RPBE gives platinum diffusion along the CSL heterointerface of Cu(111) and N-terminated TaN(0001) in the WC structure (commensurate 4:3 interface supercell, rotated 30°, TaN strained -0.6%/-0.6%) (remark: the same calculation in r2SCAN missed its lab check; an idealized interface) an energy difference between substitutional Pt and the most stable state of Pt there of 0.00 eV and an energy of substitutional Pt paired with an Cu-site vacancy, relative to the lowest-energy Pt state there of 0.22 eV.